compound, system, theory, remark, "IR band strength gained per cell, quoted for a single line with the same peak height [km/mol]"
"hydroxylated α-cristobalite SiO2(101) (single silanols, 4.9 OH/nm²)", "gain peak (mostly the Si-O stretch of O bonded to Si and Zn) in the infrared difference spectrum (after less before, reacting groups only, field normal to the surface, 20 cm-1 line width) of the step Zn-O-H* + Hf(NMe2)4 → Zn-O-Hf(NMe2)3* + HNMe2 (earlier: ZnMe2 binds at O-H and loses Me as CH4, then H2O replaces the grafted group's Me with OH, releasing CH4), cell covering 1.6 square nanometres", r2SCAN+rVV10, not checked against measurements; the product may have lower forms, 170
otherwise H-covered Si(110), "gain peak (mostly the Si-H stretch of SiH bonded to Si) in the infrared difference spectrum (after less before, reacting groups only, field normal to the surface, 20 cm-1 line width) of the step SiH2CH3* → SiH* + CH4(g) (at two bonded surface atoms (Si-SiH2CH3 and Si-H)), 1.3 nm² cell", r2SCAN+rVV10, not checked against measurements; the product may have lower forms, 7.5